Calculated properties

r²SCAN+rVV10//rev-vdW-DF2 predicts that the reaction C2H5* → C2H4* + H* on Co/Si-terminated CoSi(100) (remark: the same calculation in rev-vdW-DF2 missed its lab check; the slab's lower magnetic state isn't used) has an activation barrier from the adsorbed reactant of 0.70 eV.
HSE06 ΔSCF on r²SCAN+rVV10 geometries predicts that a Cl atom (bonded to 2 Zr of the surface) of reacted SiHCl3 (split into Cl2HSi (on O and Zr) and Cl (on Zr)) on bare monoclinic-phase ZrO2 (-111) substrate (coverage 0.75 per nm²) (remark: not checked against measurements; other products may be lower) has a core-level Cl 2p3/2 binding-energy shift (relative to Cl bonded to Si in gaseous SiHCl3) of -3.25 eV.
r²SCAN molecular dynamics predicts that the Ge primary knock-on atom (PKA) in germanium (Fd-3m, no. 227) (bonded to 4 Ge, 144-atom cell at 0 K, kicked along [-1 0.19 0], 47° from pointing at a bonded neighbour, on a line that passes 1.5 Å from the Ge atom 4.5 Å ahead, one trajectory after a recoil of 20.6 eV) has a distance of the struck atom from its site (at 58.25 fs) of 3.41 Å, a distance of the struck atom from its site (at 89.33 fs) of 4.00 Å, a distance of the struck atom from its site (at 131.09 fs) of 4.01 Å, a distance of the struck atom from its site (at 200.33 fs) of 4.37 Å, a distance of the struck atom from its site (at 301.17 fs) of 4.78 Å and a distance of the struck atom from its site (at 446.43 fs) of 5.53 Å.
rev-vdW-DF2//r²SCAN+rVV10 predicts that the removal of one surface atom as AlF3(g) on AlN(0001), with NH2 on three in four of the top Al atoms and NH3 on the rest, after replacing 3.0 NH2 per nm² by F (1.00 nm² cell) (remark: not checked against measurements; an upper bound; the polar slab has an unscreened field) has a removal energy (at the easiest site found, with any ligands taken from the surface) of 8.29 eV.
r²SCAN gives the V_Sn-Nb_Sn associate in rutile tin(IV) oxide (charge -3) a Bader charge of O (mean over 2 atoms 1.4 Å from the defect's centre) of -1.11 e, a Bader charge of O (mean over 2 atoms 2.6 Å from the defect's centre) of -1.18 e, a Bader charge of O (mean over 2 atoms 2.7 Å from the defect's centre) of -1.28 e, a Bader charge of O (mean over 4 atoms 3.5 Å from the defect's centre) of -1.27 e, a Bader charge of O (one atom 3.9 Å from the defect's centre) of -1.29 e and a Bader charge of Sn (mean over 2 atoms 4.5 Å from the defect's centre) of 2.54 e.
PBEsol ΔSCF on r²SCAN+rVV10 geometries predicts that a surface O atom (bonded to H and Ga, and to Si of the adsorbate; 1.1 Å below the adsorbate-free surface's top heavy atom) beside intact adsorbed SiH(NMe2)3 on non-crystalline InGaZnO4 carrying 6.9 OH per nm² of surface (coverage 0.86 per nm²) (remark: its lab check passed, but had no case like this; one small patch, and a learned potential made the glass; the surface is metastable, as it has a lower form; at best metastable, as a reacted form is lower) has a core-level O 1s binding energy (from the vacuum level of the adsorbate-free surface, calibrated to one measured line) of 536.36 eV and a core-level O 1s binding-energy shift (relative to the substrate's own line) of 1.72 eV.
HISS + transition-state theory with r²SCAN prefactors gives H interstitial in amorphous In-Ga-Zn-O (In:Ga:Zn = 1:4:1) (174-atom sample no. 1) (remark: a learned potential made the glass; the activation energy is too high, to judge by measurements) a log10 of the defect's diffusivity in cm²/s (charge +1, at 100 °C) of -19.8, a log10 of the defect's diffusivity in cm²/s (charge +1, at 200 °C) of -15.7, a log10 of the defect's diffusivity in cm²/s (charge +1, at 300 °C) of -13.1 and a log10 of the defect's diffusivity in cm²/s (charge +1, at 400 °C) of -11.4.
scalar-relativistic LDA gives an isolated neutral Cu–Lu atom pair (lowest electronic state found, spin-unrestricted) (remark: unlike r2SCAN's) a net number of unpaired spins (0.35 Å apart) of 0.00 and a net number of unpaired spins (1.8 Å apart) of 0.00.
ωB97M-V/C-PCM//B3LYP-D4 gives the aqueous cleavage of the Si-N bond of Si(OH)3-N(SiH3)2 (a cluster model of silicon nitride) by water (helped by ethylenediamine) (3 further explicit waters, etchant at 1 mol/L, associative path) (remark: this method missed its lab check; the change with temperature is unreliable; ωB97M-V's Si-N barriers are far below those from measured etch rates) a log10 of the Eyring rate per bond in s⁻¹ (80 °C, 1 mol/L of etchant) of 2.1.
optB88-vdW//rev-vdW-DF2 gives CH2OH(ads) → HCHO(ads) + H(ads) on hexagonal MoSi2(10-11) (Si termination) (remark: not checked against measurements; the surface itself rearranges) a reaction energy (each species adsorbed separately) of -0.82 eV.
RPBE on rev-vdW-DF2 geometries predicts that Ti single atom + V_S(top) + V_S(bottom), same column, in free-standing 1H-NbS2 monolayer (remark: the same calculation in r2SCAN+rVV10 missed its lab check; a lower state that displaces an atom of the sheet isn't counted) has a binding energy (at its deepest site, against the free atom, positive if bound) of 5.55 eV and an energy relative to an adatom on the pristine sheet (at its deepest site) of 0.71 eV.
r²SCAN predicts that polar orthorhombic (Pca21) HfO2 with Sr on 6.25% of the cation sites and compensating vacancies on 3.12% of the O sites, with the dopants filling adjacent cation planes in turn, normal to the polar phase's b axis (stress-free, Hf30Sr2O62 cell, single domain, axis 1 the long one and 3 along the polarization as counted from fluorite) (remark: not checked against measurements) has an elastic constant C11 of 306 GPa, an elastic constant C22 of 359 GPa, an elastic constant C33 of 375 GPa, an elastic constant C23 of 119 GPa, an elastic constant C13 of 87 GPa and an elastic constant C12 of 117 GPa.
r²SCAN+rVV10//rev-vdW-DF2 gives HfN(100) slab with Hf/N termination and a CO adsorbate layer (1.03 nm² cell) (remark: not checked against measurements) a mean adsorption energy per adsorbate (negative if bound) (11.7 per nm²) of -1.10 eV, a mean adsorption energy per adsorbate (negative if bound) (13.6 per nm²) of -0.97 eV and a mean adsorption energy per adsorbate (negative if bound) (14.6 per nm²) of -0.90 eV.
RPBE ΔSCF on r²SCAN+rVV10 geometries gives a surface Al atom (bonded to 6 Ni and 4 Al, and to Ga of the adsorbate; level with the adsorbate-free surface's top heavy atom) beside reacted GaEt3 (split into C4H10Ga (on Al and Ni) and C2H5 (on Al and Ni)) on clean NiAl(110) slab (coverage 1.08 per nm²) (remark: its lab check passed, but had no case like this; its calibration, in a metal, may not carry over; other products may be lower) a core-level Al 2p3/2 binding energy (from the Fermi level, calibrated to one measured line) of 72.55 eV.
ωB97M-V//r²SCAN+rVV10 predicts that the etch step (*Ge)2(*SiH)GeH + H2O(g) → (*Ge)2(*SiH)Ge(OH) + H2(g) (H2O replacing H) on Si0.5Ge0.5(100) (2×1) reconstruction with one H on each atom of the dimers (1.22 nm² cell) (remark: not checked against measurements; one random arrangement of the alloy) has an adsorption energy before reaction (negative if bound) of -0.27 eV, a reaction energy (from the separated reactants to the separated products) of 0.10 eV, a reaction energy (from the separated reactants to the adsorbed products, before desorption) of -0.01 eV and a desorption energy of the gaseous product of 0.11 eV.
PBE0-D3(BJ) on r²SCAN+rVV10 geometries predicts that the reaction Si-N + H2S → Si-SH + H-N of one molecule with one Si-N bond in amorphous Si44N62H26 (a model of SiN:H at 20 at.% H concentration) (lowest found in a search over such bonds) (remark: barely checked against measurements; the glass is a bond-switching model; probably about 0.2 eV too low, to judge by coupled cluster on molecules; includes a lasting rearrangement of the glass) has a transition-state energy (relative to the free gas and the empty glass) of 0.01 eV.